DFT results

r²SCAN predicts that Al on Si's site near the interface of SiO2 on the polar faces of Al0.25Ga0.75N (1.3 Å into the amorphous SiO2 from interface 2, the N face, (000-1), of Al0.25Ga0.75N against SiO2, at a site bonded to 1 N + 3 O) (remark: one site in one model; shallow levels aren't counted) has a stable charge state at the VBM of Al0.25Ga0.75N of 0.00 e and a charge state with the lowest formation energy for EF at the CBM of Al0.25Ga0.75N of -1 e.
HSE predicts that Mg-on-Ga substitution close to the Al2O3/Al0.25Ga0.75N(0001) heterointerface (Al2O3/Al0.25Ga0.75N interface 1, gallium-polar (0001) orientation of the Al0.25Ga0.75N, 3.5 Å into the Al0.25Ga0.75N) (remark: one site in one model; shallow levels aren't counted) has a stable charge state at the VBM of Al0.25Ga0.75N of 1 e and a charge state with the lowest formation energy for EF at the CBM of Al0.25Ga0.75N of -1 e.
HISS gives Al on Si's site near the interface of Si3N4 on the polar faces of Al0.25Ga0.75N (0.8 Å into the amorphous Si3N4 from interface 2, the N face, (000-1), of Al0.25Ga0.75N against Si3N4, at a site bonded to 4 N) (remark: one site in one model; shallow levels aren't counted) a stable charge state at the VBM of Al0.25Ga0.75N of 0.00 e and a charge state with the lowest formation energy for EF at the CBM of Al0.25Ga0.75N of -1 e.